crystal	method	ideal work of separation (W_sep) [J/m^2]	shortest nearest-neighbor distance across the interface [angstrom]	interface dipole [eV]
cubic BeSe(110)/HfO2(011) [Pbca] interface	r2SCAN+rVV10	1.59	1.54	2.04